* MnSr2TeO6 in No. 87, (100) face, 8.4 Å film: GGA-PBEsol (remark: not the ground state) largest local spin magnetic moment μ_spin 3.053 Bohr magnetons